Computed values

When Mn substituting for Co in CoPt7 (Fm-3m) (1 in 4) is calculated with DFT-PBEsol, the density of states within about 0.4 eV of the Fermi level is 1.286 states/eV per atom, the spin polarisation near the Fermi level is -25.28 %, the net spin moment of the cell is 16.53 μB and the largest spin moment on one atom is 3.974 μB. When Ca5Mg4Y (P4/mmm) is calculated with DFT-PBEsol (remark: without LO-TO splitting), the highest zone-center phonon is 207 cm-1. We ran SG4 on a substitutional zinc impurity at the copper site in Co1 Cu1 Ti2 (No. 225) (1 in 8) and found that its density of states within about 0.4 eV of the Fermi level is 1.186 states/eV per atom. When the (100) surface of FrLiMgTe2 (I-4m2) (11.5 Å film) is calculated with DFT-PBEsol (remark: doubtful: the cells may differ in a second way, such as a distortion that only some of them made, so their differences needn't come from the stated change), the electron affinity is 2.93 eV. We ran DFT-r2SCAN on a substitutional rhodium impurity at the iridium site in Ir1 La3 O7 (No. 63) (1 in 4) and found that its lattice constant a is 11.24 Å, its lattice constant b is 7.442 Å, its lattice constant c is 7.622 Å, its mean distance from the doped site to its 6 nearest neighbours is 2.024 Å and its change in volume per atom is -0.129 %. When a neutral Ti-on-As antisite in BaTiAs2O8 (C2/m) (36-atom cell) is calculated with DFT-PBEsol, the net spin moment of the cell is 0.980 μB and the largest spin moment on one atom is 0.105 μB. We ran r²SCAN+D3(BJ)-ATM on a neutral Mo-on-Se antisite (site 3 of 4) in a sheet of WMo3Se4Te4 (72-atom cell) (remark: doubtful: the cell isn't fully relaxed) and found that its electron affinity is 4.66 eV. When a (100) slab of Au3 Ti2 (No. 129) (8.4 Å film) is calculated with DFT-r2SCAN (remark: doubtful), the work function is 4.16 eV. We ran HSE06+D3(BJ) on a neutral bromine vacancy in Br1 I2 Nb1 O1 (No. 5) (30-atom cell, from the pure elements) (remark: doubtful: it includes the strain energy of another functional's geometry) and found that its formation energy is 2.87 eV. We ran DFT-PBEsol on a neutral copper vacancy in Al2 Co2 Cu1 (No. 166) (35-atom cell) and found that its density of states within about 0.4 eV of the Fermi level is 1.003 states/eV per atom, its spin polarisation near the Fermi level is -40.66 %, its net spin moment of the cell is 13.14 μB and its largest spin moment on one atom is 1.099 μB. We ran DFT (LDA) on a neutral Sb-on-Ge antisite (6-fold site) in GeBiSbTe4 (P2) (28-atom cell, from the pure elements) (remark: doubtful: it includes the strain energy of another functional's geometry) and found that its formation energy is -0.05 eV. We ran DFT-r2SCAN on Al1 Bi3 Cd3 Ga2 Te3 (No. 8) and found that its density is 6.234 g/cm³, its mean distance to the nearest neighbour is 2.738 Å, its lattice constant a is 7.866 Å, its lattice constant b is 13.62 Å, its lattice constant c is 7.969 Å and its β of the conventional cell is 109.2 °. When a (10-10) slab of Co2 Ga2 Ge1 (No. 164) (10.2 Å film) is calculated with WC (remark: doubtful: it includes the strain energy of another functional's geometry), the surface energy is 1.94 J/m2. When a substitutional palladium impurity at the platinum site (site 1 of 3) in Pt4 Zr3 (No. 148) (1 in 16) is calculated with DFT-PBEsol, the substitution energy is 0.41 eV. When a (110) slab of Al1 In3 Pd4 (No. 123) (11.1 Å film) is calculated with r²SCAN+SOC, the work function is 4.60 eV. When a (100) slab of Ge4 Si1 (No. 12) (17.2 Å film, hydrogen-capped) is calculated with DFT-PBEsol, the ionization potential is 4.42 eV.